DFT results

| Formula | System | Theory | Remark | Nearest Zr-to-vacancy distance (relaxed) [angstrom] | Nearest O-to-vacancy distance (relaxed) [angstrom] | Nearest Nb-to-vacancy distance (relaxed) [angstrom] | Nearest Hf-to-vacancy distance (relaxed) [angstrom] | Optimised nearest-neighbour separation of the displaced oxygen from niobium [angstrom] |
|---|---|---|---|---|---|---|---|---|
| Nb/o-Hf0.5Zr0.5O2/Nb stack in short circuit ((001)-oriented Pca2_1 film, (110)-oriented metal) | 8 cation planes thick, ordered alloy, bcc Nb strained to fit the film, abrupt single-domain model, polarization counted from cubic fluorite, polarized from bottom to top, with one O moved from the film's outermost layer into the electrode at the top interface, one per 79 Å², neutral cell | r2SCAN+rVV10 | not checked against measurements | 2.34 | 2.53 | 2.09 | 2.17 | 2.08 |